First-principles data

harmonic transition-state theory on RPBE//rev-vdW-DF2 gives the reaction Sc(Me-amd)Cp2* → Sc(cyclo[CCHCHCHCH])(Me-amd)(Cp)* + H* on Al/Sc-terminated Al3Sc(111) precovered with 3.4 C2H5 per nm² (2.03 nm² cell, Me-amd: N,N'-dimethylacetamidinate) (remark: may be too fast, as any rise to the separated fragments isn't counted) a log10 of the reactive sticking coefficient at 300 °C, neglecting site blocking by the layer of -27.9.
PBEsol on HSE06 geometries gives the Si_{Ga}-Si_{Ga} associate in zinc-blende gallium(III) phosphide (charge +1, spin 1/2, about C2v symmetry, nucleus: Ga with 4 P at 2.36 to 2.37 Å, 6.69 Å from the atom with the most spin, mean of 2 alike) (remark: the isotropic part lacks core polarization) an isotropic hyperfine parameter a(⁶⁹Ga) of 12.8 MHz and a dipolar hyperfine coupling T(⁶⁹Ga) (A∥ = A_iso + 2T) of 0.17 MHz.
HSE06 on r²SCAN geometries predicts that an O atom (neighbours Ga at 1.81 Å (which has 4 O), Ga at 1.84 Å (5 O), Zn at 2.06 Å (4 O); 3.53 Å from the defect) at an O vacancy (charge 0; the missing O was bonded to 2 Ga and 1 Zn; nearest metals Ga at 1.4 Å, Ga at 1.6 Å, Zn at 2.4 Å, Ga at 3.1 Å and Ga at 3.3 Å) in non-crystalline Ga-Zn oxide of metal composition Ga:Zn = 2:1 (remark: such values missed their lab check; a learned potential made the glass) has a C_Q(¹⁷O) of -4.87 MHz and an asymmetry parameter of the nuclear quadrupole interaction of 0.77.
r²SCAN gives Mo at the Rh(111)/TiN(111) coincidence interface with N-terminated TiN (solute on the most compressed Rh site, one per 1.00 nm², 16:13 cell match, 13.9° rotation, TiN strain -0.4% and -0.4%) (remark: not checked against measurements; an idealized interface, with no sites tried inside the TiN) a segregation energy ΔE_seg from a bulk Rh substitutional site (negative if bound) of -0.31 eV.
r²SCAN+rVV10 gives the band of the Si-O stretch of O bonded to Mo and Si (mixed with the symmetric Mo-O stretch of O bonded to Mo and Si; one mode per cell) at the reacting site after the step O-H* + O-MoCl4* → (O)2MoCl3* + HCl (earlier: MoCl5 binds at O-H and loses Cl as HCl) on amorphous SiO2 surface with 4.1 OH groups per nm² (supercell cross-section 1.5 nm²) (remark: one small patch, and a learned potential made the glass; the product may have lower forms) a proportion of the band due to the named motion of 47 %.
harmonic transition-state theory on optB88-vdW//rev-vdW-DF2 predicts that the reaction Ni(acac)2* → Ni(CH3C(O)CHC(CH2)O)(acac)* + H* on Al-terminated NiAl(100) (acac: acetylacetonate) (remark: the same calculation in rev-vdW-DF2 missed its lab check on barriers) has a log10 kf(200 °C) in s⁻¹ of 5.7, a log10 kf(300 °C) in s⁻¹ of 6.9, a log10 kf(400 °C) in s⁻¹ of 7.7, a log10 of the backward rate constant in site⁻¹ s⁻¹ at 300 °C and unit coverages of 0.8 and a base-10 logarithm of the reactive sticking coefficient at 300 °C of 0.0.
r²SCAN on r²SCAN+rVV10 geometries gives a surface Ga atom (bonded to 4 O, and to O of the adsorbate; 2.3 Å below the adsorbate-free surface's top heavy atom) beside the adsorbed product of the step O-SnMe(NMe2)2* + H2O → O-SnMe(NMe2)(OH)* + HNMe2 (earlier: SnMe(NMe2)3 binds at O-H and loses NMe2 as HNMe2) on amorphous InGaZnO4 with 6.9 OH per nm² (coverage 0.86 per nm²) (remark: one small patch, and a learned potential made the glass; the surface is metastable, as it has a lower form; the product may have lower forms) a Bader effective charge of gallium in the ground state of 1.92 e and a q_Bader(Ga) with the core hole (hole charge included) of 2.29 e.
DLPNO-CCSD(T)/CBS//B3LYP-D4 plus ωB97M-V/SMD solvation predicts that the aqueous cleavage of the Si-Br bond of SiH2(SiH3)-Br (a cluster model of silicon after a halogen's etch) by HF (3 further explicit waters, etchant at 1 mol/L, associative path) (remark: this method missed its lab check; rough, as its top isn't a saddle) has a common logarithm of the transition-state theory (TST) rate per bond per second in 1 molar etchant at 25 °C of 6.5.
PBEsol ΔSCF on HSE06 geometries gives an O atom (bonded to 3 Al at 1.73 to 2.04 Å; 5.0 Å from the defect's centre; 4.3 Å into the amorphous Al2O3 from the interface) at an O vacancy (charge 0; 0.4 Å into the amorphous Al2O3 from the interface) in a stack of a-Al2O3/a-In3GaZn2O8 stack (remark: atoms' shifts narrowly missed their lab check; one small model of the interface) a ΔBE(O 1s) vs. the interior mean of defect-free amorphous Al2O3 of -0.41 eV, an initial-state (IS) core-level shift ΔEIS of O 1s, with the mean binding energy inside the defect-free amorphous Al2O3 taken as zero of -0.28 eV and an O 1s binding energy shift arising from final-state effects, relative to the average line inside the amorphous Al2O3 in the absence of the defect of -0.13 eV.
LDA on PBEsol geometries predicts that amorphous W45Si30C25 (melt-quenched) (remark: some light atoms bonded to each other; not fully relaxed; a learned potential made the glass) has a D(EF) of 0.39 states/(eV atom).
transition-state theory with Eckart tunneling on PBE0-D3(BJ)//ωB97X-D3(BJ) gives SiH2I2 + SiF4 → SiHFI2 + SiHF3 (gas-phase ligand exchange) (remark: not checked against measurements) a log₁₀[k∞(100 °C)/(cm³ molec⁻¹ s⁻¹)] of -37.7, a log₁₀[k∞(200 °C)/(cm³ molec⁻¹ s⁻¹)] of -32.8, a log₁₀[k∞(300 °C)/(cm³ molec⁻¹ s⁻¹)] of -29.6 and a log₁₀[k∞(400 °C)/(cm³ molec⁻¹ s⁻¹)] of -27.3.
r²SCAN gives Sc-doped Σ13 (510)[001] symmetric tilt grain boundary in bcc Mo (optimal segregation site, A = 0.76 nm² per solute atom) a smallest Sc-Mo spacing around the Sc solute of 3.00 Å, a Q_Bader(Sc solute) of 1.50 e and an atomic volume of the Sc solute (Voronoi) of 20.1 Å3.
TASK on r²SCAN+rVV10 geometries predicts that a shorted capacitor of polar (Pca21) HfO2 (001) between Mo(110) electrodes (8 cation planes thick, bcc Mo strained to fit the film, abrupt single-domain model, polarization counted from cubic fluorite, with 1/2 O removed and 1/2 N added for each outermost cation at its top interface, at the top electrode) (remark: the same calculation in r2SCAN+rVV10 missed its lab check; includes any change in the interface's bonding) has a Φn(P away from electrode) − Φn(P toward electrode) of 0.65 eV.
r²SCAN predicts that bulk AlAs (F-43m) in which 1.56% of the arsenic sites are occupied by selenium (impurity density 3.4×10²⁰ cm⁻³) (without spin-orbit coupling, periodic arrangement of neutral dopant atoms, undoped bulk r2SCAN cell dimensions) (remark: not checked against measurements) has a shift of the lowest split CBM level upon doping of -0.081 eV, a CB-edge spectral weight in the lowest split level of 32 %, a ΔE of the second-lowest split CBM level (doped minus undoped) of -0.003 eV and a spectral weight of the second-lowest level of the split conduction band edge of 67 %.
DD-PBE0 on HSE06 geometries gives the Hf_{Al}-Si_{Al} associate in 2H-aluminum nitride (charge +1, spin 1/2, about C1 symmetry, nucleus: Al with 4 N at 1.87 to 1.95 Å, 3.26 Å from the atom with the most spin) (remark: sensitive to the k-mesh) a ²⁷Al quadrupolar coupling constant of 4.20 MHz and a Voronoi spin population of the atom of 0.010 electrons.
r²SCAN+rVV10 gives the reaction O(g) → O(surface) on InP (110) surface, bare before adsorption, with 16.3 × 10¹⁴ O atoms/cm² adsorbed (1.47 nm^2 surface supercell) (remark: this method missed its lab check on metals; a rebuilt layer, which a real surface needn't reach) an average reaction energy from zero to this coverage of -5.97 eV.
RPBE on r²SCAN geometries gives a Fe_{N} center in tetragonal Nb4N3 (I4/mmm) (energetically preferred site among the inequivalent ones) (remark: not checked against measurements) a dissolution energy of Fe with bulk Fe and N2 as reference states of 4.85 eV.
B3LYP-D4/C-PCM predicts that the second intermediate in the aqueous cleavage of the Si-F bond of Si(OH)3-F by water (6 further explicit waters, in pure water, associative path; at this point: adduct) has a Si–F(leaving group) distance of 1.797 Å.
transition-state theory on rev-vdW-DF2 predicts that an adsorbed Ir monomer on the clean (001) surface of beta-Mo2N (remark: the same calculation in r2SCAN+rVV10 missed its lab check on barriers; the adatom is metastable, as it's lower once it enters or rearranges the surface) has a surface-diffusion hop rate per path, second-lowest-barrier direction, 25 °C of 4.7e-13 s⁻¹, a surface-diffusion hop rate per path, second-lowest-barrier direction, 100 °C of 3.6e-08 s⁻¹, a surface-diffusion hop rate per path, second-lowest-barrier direction, 250 °C of 0.013 s⁻¹ and a surface-diffusion hop rate per path, second-lowest-barrier direction, 400 °C of 16 s⁻¹.
r²SCAN ΔSCF on r²SCAN+rVV10 geometries predicts that a Ge atom (bonded to 4 Cl) of intact adsorbed GeCl4 on clean (100) surface of TiN (areal coverage of 0.86 per square nanometer) (remark: not checked against measurements; partly dissociated, with a bond stretched by over 18%; a 3p hole stands in for the 3d one) has a XPS chemical shift of Ge 3d5/2 vs. Ge bonded to 4 Cl in GeCl4(g) (adsorbate-free surface work function added) of -5.94 eV, an initial-state Ge 3d5/2 binding energy shift (vs. Ge bound to 4 Cl in gaseous GeCl4, work function of the adsorbate-free surface added) of -3.10 eV and a final-state (FS) term of the Ge 3d5/2 CLS (ref. Ge bound to 4 Cl in GeCl4 gas, adsorbate-free surface WF added) of -2.84 eV.
HSE06 gives As on Si's site next to Pt on Si's site in diamond cubic Si (Fd-3m) (net spin 1 μB at charge 0 and 2 μB at charge -1) (remark: the spin is unsure; from an extrapolated curve; such barriers missed their lab check, and real ones can be far lower) a classical barrier to hole trapping by the defect in charge state -1, from configuration-coordinate curves of 1.22 eV.
r²SCAN ΔSCF on HSE06 geometries predicts that an N atom (bonded to 3 Si at 1.70 to 1.78 Å; 1.8 Å from the defect's centre; 3.7 Å into the amorphous Si3N4 from the interface at the N face (000-1) of GaN) at a Si dangling bond (backed by three N) (charge 0; spin moment 1 μB; 5.1 Å into the amorphous Si3N4 from the interface at the N face (000-1) of GaN) in a stack of Si3N4 on the polar faces of GaN (remark: atoms' shifts narrowly missed their lab check; one small model of the interface; the mean of any spin-split line; includes this model's interface dipole) has a shift in the nitrogen 1s core-electron binding energy from its mean inside the pristine GaN of -0.03 eV.
ωB97M-V//ωB97X-D3(BJ) gives the product complex of the gas-phase ligand exchange HfH2F2 + SiH4 → HfH3F + SiH3F (singlet) (remark: not checked against measurements) a ΔH(298 K) relative to separated reactants of 72.5 kJ mol⁻¹.
HSE06 (partly with r²SCAN force constants) + T-matrix and Boltzmann transport predicts that V on Zn's site in wurtzite ZnO (P63mc) (charge +1, 2 unpaired electrons, no free-carrier scattering, 1e20 defects/cm³, averaged over directions) (remark: the same calculation in r2SCAN missed its lab check on dopants that give free carriers; the defect's scattering is probably a little low; leaves out scattering by the defect's spin or reorientation) has a κ_lat(200 K) of 82.3 W m-1 K-1, a κ_lat(400 K) of 34.7 W m-1 K-1 and a κ_lat(600 K) of 21.0 W m-1 K-1.